Computed values

Task: estimate the GGA-PBE result for HfCo4As2 [Pmn21].
Answer: V/N 13.2 Å³ per atom

Q: What does GGA-PBE give for a free-standing 2D crystal of InOCl (remark: doubtful: it includes the strain energy of another functional's geometry)?
A: The ΔE_f is -1.40 eV atom⁻¹.

Task: estimate the PET-MAD-S 1.6 (machine-learned potential) result for monoclinic ScGaAl2N4 [No. 10].
Answer: Hill shear modulus 175.3 GPa and Young's modulus (Voigt–Reuss–Hill average) 424.0 GPa

Task: estimate the PBE0 result for hawleyite (CdS) (at 6 GPa).
Answer: calculated direct band gap 2.808 eV
Experiment gives CdS (cubic, F-43m) at ambient pressure a band gap of 2.41 eV.

Q: What does GGA-PBE give for cubic CuPtNiGa [No. 216]?
A: The ΔE_f is -0.33 eV atom⁻¹.

Task: estimate the GGA-PBE result for monoclinic Ag3Cu3Sn2 [No. 6] (+3% uniaxial strain along [100]).
Answer: distance from silver to the furthest atom in its first coordination sphere 3.354 Å and average transverse strain -1.259 %

Task: estimate the DFT-LDA result for orthorhombic GaAl2Sb3 [No. 44].
Answer: V/N 28.6 Å³ per atom

Task: estimate the PET-MAD-S 1.6 (machine-learned potential) result for rhombohedral Ga2Al3As5 [No. 160].
Answer: V/N 22.9 Å³ per atom

Task: estimate the PET-OMAD-S (machine-learned potential) result for In4AlSb2As3 [R3m].
Answer: lowest optical phonon frequency at Γ (imaginary shown as negative) 26.84 cm-1

Q: What does r2SCAN meta-GGA give for trigonal Nb2SnO6 [No. 164] (at 2 GPa)?
A: The harmonic average of the effective mass of holes over crystal directions is 1.520 mₑ.

Task: estimate the rev-vdW-DF2 result for tetragonal CdSn2CuO4 [No. 99].
Answer: ρ_calc 6.064 g/cm^3, average nearest-neighbor distance 2.139 Å, lattice constant a 3.895 Å, lattice parameter c 8.615 Å and average distance from the Cu site to its 4 nearest neighbors 1.966 Å

Task: estimate the DFT-LDA result for tetragonal Ga2AlAs3 [No. 119].
Answer: harmonic average of the effective mass of holes over crystal directions 0.128 mₑ, Hill shear modulus 44.82 GPa, Young's modulus (Voigt–Reuss–Hill average) 111.8 GPa, Poisson's ratio ν_H in the Hill approximation 0.247 and Vickers hardness H_V from an empirical formula 6.768 GPa

Task: estimate the HSE06 hybrid DFT result for Cu2O [Pn-3m] (+3% shear strain between [001] and [110]).
Answer: calculated band gap 1.93 eV
Experiment gives unstrained Cu2O (Pn-3m) a band gap of 2.17 eV (0 K).

Task: estimate the MACE-MPA-0+D3(BJ) (machine-learned potential) result for cubic NaLiTa2O6 [No. 225].
Answer: V/N 12.4 Å³ per atom

Task: estimate the r2SCAN meta-GGA result for tetragonal Pb2ScTaO6 [No. 123] (at 4 GPa).
Answer: volumetric change -2.166 %

Task: estimate the GGA-PBE result for rhombohedral NbBGe2 [No. 160] (on the lattice of VBGe2).
Answer: density of states within about 0.2 eV of the Fermi energy 0.313 states/eV per atom and mean Fermi speed 6.727 10⁵ m/s